We ran optB86b-vdW on a sheet of AlOCl in Pmmn (2 layers) and found that its calculated E_g is 5.9 eV.

When MgZrInC in P-6m2, no. 187 is calculated with r2SCAN+rVV10, the electronic density of states near the Fermi level (within about 0.4 eV) is 0.257 states/eV per atom.

We ran DFT-PBEsol on the (0001) InGaO3 surface in R-3, no. 148 (4.8 Å film) and found that its E_vac − E_VBM is 5.3 eV.

We ran DFT-PBE on the (11-20) InGaNSb surface in R3m, no. 160 (7.7 Å film) (remark: doubtful: the gap is so narrow that the bands may be crossed or inverted) and found that its calculated minimum direct energy gap is 0.305 eV.

We ran vdW-DF-cx on PtCo2Si6 in Immm, no. 71 and found that its electronic density of states near the Fermi level (within about 0.2 eV) is 0.294 states/eV per atom.

We ran PET-MAD-S 1.6 (machine-learned potential) on TiNbGeSi3 in C222, no. 21 and found that its formation energy per atom is -0.5 eV/atom.

When the (010) ZnCd2Hg3S3Te3 surface in Cm, no. 8 (19.5 Å film) is calculated with r2SCAN+rVV10, the E_vac − E_VBM is 5.5 eV.

When NaTmO2 in I41/amd, no. 141 is calculated with DFT-PBE, the magnetization M is 0.5 μ_B/atom.

When a Bi(Ge) center in ordered Si0.5Ge0.5 in P-6m2, no. 187 (under +0.8% of biaxial strain in the (0001) plane, 1 in 18) is calculated with DFT-PBEsol, the cell parameter a is 3.938 Å, the unit-cell parameter c is 6.478 Å, the average distance from the dopant site to its 4 nearest neighbors is 2.669 Å and the atomic volume change ΔΩ/Ω_0 is 0.829 %.

We ran r2SCAN+D3(BJ) on a Vac(V)^× center in zircon LuVO4 (36-atom cell) and found that its total magnetic moment per cell is 5 μ_B and its max. atomic spin moment m_s is 1.085 μ_B.

We ran DFT (LDA) on an In(Si) center in 3C-SiC in F-43m, no. 216 (1 in 27) (remark: doubtful: the moment doesn't fit the electron count, so bands are partly filled on this k-mesh) and found that its total magnetic moment per cell is 0.594 μ_B and its max. atomic spin moment m_s is 0.076 μ_B.

When the (11-20) TaSiC2 surface in R3m, no. 160 (9.6 Å film) is calculated with rev-vdW-DF2, the electronic density of states near the Fermi level (within about 0.2 eV) is 0.269 states/eV per atom.